Q: What does HSE03 give for Ta2Sn3S2Se8 (P3m1)?
A: The density of states within about 0.4 eV of the Fermi level is 0.275 states/eV per atom.

Q: What does HSE06 hybrid DFT give for the point defect Ni_{Li} in β-LiPb (with 6.25% nickel)?
A: The density of states within about 0.4 eV of the Fermi level is 0.322 states/eV per atom.

Q: What does DFT-LDA give for the point defect Ge_{Sn} in hexagonal Sc5Sn3 (P6_3/mcm) (with 16.7% germanium)?
A: The density of states within about 0.4 eV of the Fermi level is 0.787 states/eV per atom.

Q: What does r2SCAN meta-GGA give for the point defect V_{Cu} (q = 0) in tetragonal Sc2IrCu (P4/mmm) (32-atom simulation cell)?
A: The density of states within about 0.4 eV of the Fermi level is 0.567 states/eV per atom.

Task: estimate the GGA-PBEsol result for hexagonal Ti3TaC2 (P6_3/mmc).
Answer: density of states within about 0.4 eV of the Fermi level 0.591 states/eV per atom

Task: estimate the GAM result for the point defect Al_{i} (q = 0) in orthorhombic La2Pt4AlSi3 (C222) (30-atom simulation cell).
Answer: density of states within about 0.4 eV of the Fermi level 0.468 states/eV per atom

Q: What does GGA-PBEsol give for C substituting for N in Y4N3 (Pm-3m) (1 in 24)?
A: The density of states within about 0.4 eV of the Fermi level is 0.341 states/eV per atom.

Q: What does r2SCAN meta-GGA give for HfTiMoCu (P4mm)?
A: The density of states within about 0.4 eV of the Fermi level is 0.875 states/eV per atom.

Q: What does HSE06 hybrid DFT give for cubic HfFeCo4 (F-43m)?
A: The density of states within about 0.4 eV of the Fermi level is 0.406 states/eV per atom, the spin polarisation near the Fermi level is -15.51 % and the largest spin moment on one atom is 3.308 μB.

Task: estimate the r2SCAN meta-GGA result for cubic Ti3In (Pm-3n).
Answer: density of states within about 0.4 eV of the Fermi level 1.343 states/eV per atom

Q: What does r2SCAN meta-GGA give for cubic CoPt7 (Fm-3m) (remark: doubtful)?
A: The density of states within about 0.4 eV of the Fermi level is 0.969 states/eV per atom and the spin polarisation near the Fermi level is -15.40 %.

Task: estimate the HISS result for the point defect H_{i} (q = 0) in triclinic Nb4Ru (P-1) (35-atom simulation cell).
Answer: density of states within about 0.4 eV of the Fermi level 0.532 states/eV per atom

Task: estimate the vdW-DF2 result for orthorhombic Zr2PtSi2 (Immm).
Answer: density of states within about 0.4 eV of the Fermi level 0.570 states/eV per atom

Task: estimate the HSE06+D3(BJ) result for monoclinic Zr2VTe6 (C2/m).
Answer: density of states within about 0.4 eV of the Fermi level 0.233 states/eV per atom, spin polarisation near the Fermi level 15.43 % and largest spin moment on one atom 2.036 μB

Task: estimate the r2SCAN meta-GGA result for the point defect V_{Zn} (q = 0) in tetragonal Ba3Mg4Zn4 (I-42m) (33-atom simulation cell).
Answer: density of states within about 0.4 eV of the Fermi level 0.757 states/eV per atom

Q: What does HSE06 hybrid DFT give for the point defect Al_{Ga} in Ti2GaN MAX phase (1 out of 8)?
A: The density of states within about 0.4 eV of the Fermi level is 0.311 states/eV per atom.

Task: estimate the r2SCAN+SOC result for the point defect Au_{Pd} (q = 0) (site 1 of 3) in orthorhombic Pd5AuAg2 (Pbam) (32-atom simulation cell).
Answer: density of states within about 0.4 eV of the Fermi level 0.797 states/eV per atom

Q: What does r2SCAN+rVV10 give for the point defect Mn_{Mo} in D019 MoCo3 (1 out of 6)?
A: The density of states within about 0.4 eV of the Fermi level is 0.892 states/eV per atom, the spin polarisation near the Fermi level is -16.80 %, the net spin moment of the cell is 14.57 μB and the largest spin moment on one atom is 3.449 μB.

Q: What does r2SCAN+rVV10 give for the point defect Ti_{Cr} (q = 0) in rhombohedral Ti2Cr2C3N (R-3m) (32-atom simulation cell)?
A: The density of states within about 0.4 eV of the Fermi level is 0.456 states/eV per atom.

Q: What does r2SCAN+SOC give for hexagonal Ti2PtPdIn2 (P-6m2)?
A: The density of states within about 0.4 eV of the Fermi level is 0.694 states/eV per atom.

Task: estimate the DFT-LDA result for Cu3Au-type PdCu3.
Answer: density of states within about 0.4 eV of the Fermi level 0.365 states/eV per atom

Q: What does HSE06+D3(BJ) give for monoclinic Ti2VSe6 (C2/m)?
A: The density of states within about 0.4 eV of the Fermi level is 0.179 states/eV per atom, the spin polarisation near the Fermi level is 26.80 % and the largest spin moment on one atom is 1.661 μB.

Task: estimate the r2SCAN+SOC result for orthorhombic MoNiSi (Pnma).
Answer: density of states within about 0.4 eV of the Fermi level 0.670 states/eV per atom

Task: estimate the DFT-LDA result for the point defect Sc_{Bi} (q = 0) in hexagonal Sc4SnBiN2 (P-6m2) (32-atom simulation cell).
Answer: density of states within about 0.4 eV of the Fermi level 0.543 states/eV per atom